Compound	Symmetry	System	Theory	Remark	Result
BaAu2Sn	P63/mmc	In substituting for Sn, 1 in 8	HSE06 hybrid DFT	-	substitution energy -0.01 eV
CoSbP	P21/c	-	DFT-LDA	doubtful: it includes the strain energy of another functional's geometry	formation energy per atom -0.45 eV/atom
Ni4 Sb3 Sn1 Sr2	P-4m2, tetragonal	V_Sb× (4-fold site), cell size N_atoms = 30	vdW-DF-cx	-	D(E) averaged from about 0.4 eV below to about 0.4 eV above EF 0.684 states/eV per atom
Ca1 Hf1 La2 O6(010) surface	P21/c, monoclinic	9.0 Å thick film	HSE06 hybrid DFT	-	surface formation energy 1.05 J/m^2
Ca1 Ga6 Ni4	P-6m2, hexagonal	-	PBEsol+DMFT	-	computed band gap 0.00 eV
F6 Ni1 Rh1	R-3, rhombohedral	Cu_Ni, on 1 of 4 sublattice sites	DFT (PBEsol)	-	substitution energy 0.52 eV
Br3 K1 Sr1	R-3, rhombohedral	V_Sr×, 30-site supercell, all Δμ = 0 relative to the elemental phases	HSE06 hybrid DFT	-	defect formation energy 8.04 eV
BeCdSnSiP4	I-4	-	vdW-DF3-opt1	-	formation energy per atom -0.18 eV/atom